DFT results

PBEsol predicts that substitutional Zr on the Ge site (6-fold site) in gamma-Ge₃N₄ (1/12 substitution) has a substitutional energy of -1.80 eV. PBE gives substitutional Al on the Ge site in a sheet of GeCrTe₃ (1/6 substitution) (remark: doubtful: it includes the strain energy of another functional's geometry) a substitutional energy of -0.30 eV.